Calculated properties

1. Zr2Ti3N5 in C2/m, +3% uniaxial strain along [001], other dimensions held: PBEsol DOS near EF (about ±0.2 eV) 0.412 states/eV per atom, ΔE vs. the undeformed cell 12.75 meV atom⁻¹, uniaxial normal stress (compression negative) 13.09 GPa
2. beryllium silicon nitride in P-6m2: PW91 DOS near EF (about ±0.2 eV) 0.122 states/eV per atom
3. Ga1 Hg1 Sb2 Zn1 in P2/m, under an applied pressure of 8 GPa: PBE DOS near EF (about ±0.2 eV) 0.395 states/eV per atom
4. MoPt2-type VNi2, uniaxial strain ∥ [100]: +4.5%: LDA DOS near EF (about ±0.2 eV) 0.874 states/eV per atom, avg. Fermi velocity vF 3.102 10⁵ m/s
5. In2 P1 Sb1 in C222: r2SCAN DOS near EF (about ±0.2 eV) 0.402 states/eV per atom, avg. Fermi velocity vF 9.187 10⁵ m/s
6. CsCl-type MgLu: LDA (VWN) DOS near EF (about ±0.2 eV) 1.165 states/eV per atom, avg. Fermi velocity vF 3.646 10⁵ m/s
7. La1 Pd5 in P6/mmm, using the LaNi5 cell parameters: PBE DOS near EF (about ±0.2 eV) 0.613 states/eV per atom
8. C1 Hf2 N2 Zr1 in Imm2, under biaxial strain of +2% in the (001) plane, other dimensions fixed: PBEsol DOS near EF (about ±0.2 eV) 0.266 states/eV per atom
9. Au1 Mg1 in P63/mmc: r2SCAN DOS near EF (about ±0.2 eV) 0.284 states/eV per atom, avg. Fermi velocity vF 10.39 10⁵ m/s
10. Bi2 Cd1 Ti1 in R-3m: LDA DOS near EF (about ±0.2 eV) 0.733 states/eV per atom, avg. Fermi velocity vF 4.863 10⁵ m/s
11. Ga1 Mn1 in P4/mmm, using the TiGa cell parameters: r2SCAN DOS near EF (about ±0.2 eV) 0.591 states/eV per atom, avg. Fermi velocity vF 5.166 10⁵ m/s, electron spin polarization in an energy window around EF -41.52 %, maximum spin magnetic moment on a single atom 3.686 μB
12. Mo1 Se4 Sn1 in P2/m: r2SCAN DOS near EF (about ±0.2 eV) 0.514 states/eV per atom
13. In4P2NSb in R3m, -0.5% biaxial strain in the (0001) plane: r2SCAN DOS near EF (about ±0.2 eV) 0.110 states/eV per atom, ΔE vs. the undeformed cell 0.600 meV atom⁻¹, average in-plane stress (tensile positive) -0.625 GPa
14. Hf2 N3 Ti2 in R3m, using the Hf2Zr2N3 cell parameters: PBEsol DOS near EF (about ±0.2 eV) 0.717 states/eV per atom
15. face-centered cubic metallic rhodium: rSCAN DOS near EF (about ±0.2 eV) 1.288 states/eV per atom, avg. Fermi velocity vF 6.210 10⁵ m/s
16. C1 N1 Nb1 W1 in Pmm2: PBEsol DOS near EF (about ±0.2 eV) 0.125 states/eV per atom